## thermal ALD of Ru on Ru(0001) from RuH2(PF3)4, then chd, doses: 10 Pa for 2 s then 100 Pa for 10 s, with 5 s purges, chd: 1,3-cyclohexadiene
a mean-field microkinetic model on r2SCAN+rVV10//rev-vdW-DF2 (worse than guessing on published processes) results
remark: this model missed its lab check; unlimited, CVD-like growth from an endless supply of gas, with solid C favoured; not yet steady
net Ru growth per cycle at 100 °C: 0.33 atoms/nm²